Calculated properties

Calculations on neutral antisite Ru on the Cu sublattice in Ru2CoCu (P-6m2) (relative to the pure elements, supercell of 36 atoms) with MACE-MPA-0 (machine-learned potential) yield a formation energy of 0.05 eV.
Calculations on the (10-10) surface of In2Sn7 (P-31m) (9.9 Å film) with DFT (LDA) (remark: doubtful: it includes the strain energy of another functional's geometry) yield a surface energy of 0.53 J/m2.
Calculations on BaMg6Ga4 (P-6m2) with HISS yield a density of states within about 0.4 eV of the Fermi level of 0.260 states/eV per atom.
With rev-vdW-DF2, we obtain for BaAgBiS3 (P21/m) (remark: doubtful) a hole mass (harmonic mean over directions) of 1.462 m_e.
With DFT-r2SCAN, we obtain for a neutral Mo monovacancy in NbMoCo4 (P-6m2) (36-site supercell) a mean outward shift of the defect site's first shell of neighbours of -0.030 Å and a largest shift of a host atom of 0.135 Å.
With HISS, we obtain for the (100) Rh2PdSi2 surface (P4/mbm) (13.8 Å thick layer) a calculated band gap of 0.00 eV.
With DFT-HSE06, we obtain for a neutral Mn monovacancy in ZrMnFeP2 (I-4m2) (25-site supercell) a density of states within about 0.4 eV of the Fermi level of 0.337 states/eV per atom.
Calculations on Co3PdNi (Cmcm) with DFT (LDA) yield a density of states within about 0.2 eV of the Fermi level of 0.950 states/eV per atom, a spin polarisation near the Fermi level of -64.40 % and a largest spin moment on one atom of 1.704 μB.
With DFT-PBEsol, we obtain for a Tl dopant on an In site (site 2 of 3) in Ag3CuIn4Te8 (P-4) (on 1 of 8 sublattice sites) a calculated gap between filled and empty levels of 0.000 eV.
With HSE12s, we obtain for an isolated sheet of InSiTe3 (P-31m) (2 layers thick) an ionization energy of 5.66 eV.
Calculations on S substituting for Se in K2HgGeSe4 (I-42m) (1 in 16) with r²SCAN+D3(BJ)+SOC (remark: doubtful: it includes the strain energy of another functional's geometry) yield a substitution energy of -0.19 eV.
With DFT-r2SCAN, we obtain for MgZr3Ni8 (Cm) a lattice constant a of 8.393 Å, a lattice constant b of 4.846 Å and a lattice constant c of 8.422 Å.
With HISS, we obtain for the (010) NbW2Mo3 surface (Cmmm) (4.7 Å thick layer) (remark: doubtful: it includes the strain energy of another functional's geometry) a surface energy of 4.79 J/m2.
Calculations on AlBiO4 (Cmmm) with DFT-HSE06 yield a calculated band gap of 1.47 eV.
Calculations on the (101) Rb2TeO2F4 surface (I4/m) (5.1 Å thick layer) with r²SCAN+D4 yield an ionization energy of 6.49 eV.
With B3LYP, we obtain for BaBe2ZnB2O6F2 (P-3) a calculated widest gap near the Fermi level of 7.583 eV and a calculated gap between filled and empty levels of 7.583 eV.
Calculations on a neutral Te monovacancy (site 2 of 3) in a sheet of ordered Sb2Se0.5Te2.5 (20-site supercell) with r²SCAN+rVV10 (remark: doubtful) yield an electron affinity of 4.40 eV.
Calculations on the (0001) Pd2SnSe3 surface (P-3m1) (10.0 Å thick layer) with DFT-PBEsol yield a work function of 4.62 eV.
Calculations on neutral antisite Ga on the Se sublattice in Cr2GaSe4 (Fd-3m) (relative to the pure elements, supercell of 28 atoms) with vdW-DF2 (remark: doubtful: it includes the strain energy of another functional's geometry) yield a formation energy of 1.97 eV.
Calculations on the (100) marcasite-type nickel diselenide surface (Pnnm) (9.7 Å thick layer) with DFT (LDA) (remark: doubtful: it includes the strain energy of another functional's geometry) yield a surface energy of 0.99 J/m2.
With r²SCAN+D3(BJ), we obtain for an isolated sheet of PtTeSe4 (P-1) (2 layers thick) a calculated band gap of 0.46 eV.
With SOGGA11, we obtain for neutral antisite Zn on the La sublattice in La2MnZnN (P4/mmm) (30-site supercell) a density of states within about 0.4 eV of the Fermi level of 0.758 states/eV per atom, a net spin moment of the cell of 0.000 μB and a largest spin moment on one atom of 2.825 μB.
Calculations on the (11-20) ZnIn4P4S surface (R3m) (6.2 Å thick layer) with SCAN+rVV10 yield an ionization energy of 5.49 eV.
Calculations on FeIr2Co4 (Amm2) with DFT-r2SCAN yield a mean distance from Fe to its 12 nearest neighbours of 2.615 Å.